low-density non-crystalline InGaZnO4 (mass density 4.75 g/cm³), O atom (bonded to 1 In, 1 Ga and 1 Zn; 3.28 Å from the defect) at interstitial H (charge -1; as H on metal; nearest metals Ga at 1.6 Å, Zn at 2.4 Å, Ga at 3.3 Å, Zn at 3.4 Å and Zn at 3.5 Å); r²SCAN (remark: not checked against measurements; a learned potential made the glass; usually not the lowest form at this charge; without the cell's charged background, about 0.2 eV higher per unit of positive charge; with the core hole its sign may differ); initial-state O 1s core-level shift (CLS) from the mean O binding energy in the defect-free film -0.20 eV; initial-state ΔBE(O 1s) vs. the same atom without the defect -0.06 eV